Task: estimate the r2SCAN result for an O atom (bonded to 1 In and 3 Zn; 2.37 Å from the defect) at an O vacancy holding one H (charge -1; as H on metal; the missing O was bonded to 1 In, 1 Ga and 2 Zn; nearest metals Zn at 1.9 Å, Ga at 1.9 Å, In at 2.3 Å, Zn at 2.4 Å and Ga at 3.5 Å) in reduced-density amorphous InGaZnO4 (ρ = 5.53 g cm⁻³) (remark: not checked against measurements; a learned potential made the glass; it may ionize in a larger cell; metals trap two of the electrons, and in HSE06 such forms are almost never as stable as charge +1; without the cell's charged background, about 0.2 eV higher per unit of positive charge; with the core hole its sign may differ).
Answer: initial-state ΔBE(O 1s) vs. the O mean in the defect-free film 0.28 eV and initial-state O 1s core-level binding energy shift relative to the same atom in the defect-free structure 0.24 eV

Q: What does r2SCAN give for an O atom (bonded to 4 Zn; 2.49 Å from the defect) at an O vacancy holding one H (charge +1; as H on metal; the missing O was bonded to 1 In and 3 Zn; nearest metals Zn at 1.9 Å, In at 2.1 Å, Zn at 2.3 Å, Zn at 2.8 Å and Zn at 3.2 Å) in amorphous InZnO_x (In/Zn = 1/3) (remark: not checked against measurements; a learned potential made the glass; without the cell's charged background, about 0.2 eV higher per unit of positive charge; with the core hole its sign may differ)?
A: The initial-state ΔBE(O 1s) vs. the O mean in the defect-free film is 0.33 eV and the initial-state O 1s core-level binding energy shift relative to the same atom in the defect-free structure is 0.48 eV.